DFT results

DFT (r2SCAN) run on Ni2LaBaAs2 [P-3m1], tin at the arsenic position, sublattice concentration 1/8 finished: density of states within about 0.4 eV of the Fermi level = 0.677 states/eV per atom
SCAN+rVV10 run on Mg6IrPd2 [P-3m1] finished: volume = 16.7 Å³ per atom
DFT (LDA) run on L12 Cu3Pt, cadmium at the copper position, sublattice concentration 1/24 finished: density of states within about 0.4 eV of the Fermi level = 0.428 states/eV per atom
DFT (r2SCAN) run on Mo5Ta3 [P4/mmm], neutral tantalum antisite on the molybdenum site (next to 8 Mo), 32 atoms per supercell finished: mean outward shift of the defect site's first shell of neighbours = 0.024 Å, largest shift of a host atom = 0.024 Å
PET-OMat-S+D3(BJ) (machine-learned potential) run on InAlScYN4 [P2/m] finished: bulk modulus = 187 GPa
HSEsol run on Mo6WNb2(100) [C2/m], 18.2 Å thick film finished: work function = 3.94 eV
r²SCAN+rVV10 run on PtSn4Se10 [P-3m1], neutral tin vacancy (site 1 of 2), relative to the pure elements, supercell of 45 atoms (remark: doubtful: the cell's symmetry or starting geometry may have kept it from a lower structure) finished: formation energy = 5.38 eV
DFT (LDA) run on YS2 [C2/m] finished: hole mass (harmonic mean over directions) = 0.918 m_e